Computed values

r²SCAN run on ErZn₂ (space group No. 74) finished: plasma energy ħω_p = 4.36 eV, root-mean-square Fermi velocity = 5.45 ×10⁵ m/s, bulk resistivity × electron mean free path = 14.9 ×10⁻¹⁶ Ω m², minimum unscreened plasma frequency = 3.75 eV, maximum plasma energy ħω_p = 5.03 eV, product of resistivity and electron mean free path along the most favourable axis = 12.5 ×10⁻¹⁶ Ω m²